GW (G0W0@r²SCAN) run on La2SrS2F4 (I4/mmm) finished: computed smallest direct gap = 3.63 eV, renormalisation factor Z at the valence-band maximum = 0.78, Z factor at the conduction band edge = 0.81, computed band gap including spin-orbit coupling = 3.58 eV, computed minimum direct band gap with spin-orbit coupling = 3.58 eV
GW (G0W0@r²SCAN) run on Ga2Ag2TeS3 (C2) finished: computed smallest direct gap = 2.00 eV, renormalisation factor Z at the valence-band maximum = 0.77, Z factor at the conduction band edge = 0.80, computed band gap including spin-orbit coupling = 1.97 eV, computed minimum direct band gap with spin-orbit coupling = 1.97 eV
r²SCAN+rVV10 run on Al2PtBr8 (C2/m) finished: computed smallest direct gap = 2.21 eV, computed band gap including spin-orbit coupling = 1.97 eV
HSE run on PaBiRb2O6 (Fm-3m) finished: computed smallest direct gap = 2.94 eV, computed band gap including spin-orbit coupling = 2.55 eV, computed minimum direct band gap with spin-orbit coupling = 2.99 eV
HSE run on weberite-type GaMgAg2F7 finished: computed smallest direct gap = 3.86 eV, computed band gap including spin-orbit coupling = 3.74 eV
HSE run on K4P2S6·4H2O (P21/c) finished: computed smallest direct gap = 4.08 eV, computed band gap including spin-orbit coupling = 4.04 eV
HSE run on SrBr2 (P4/n) finished: computed smallest direct gap = 5.57 eV, computed band gap including spin-orbit coupling = 5.53 eV
HSE run on Na2CuCO7S (P21/m) finished: computed smallest direct gap = 4.14 eV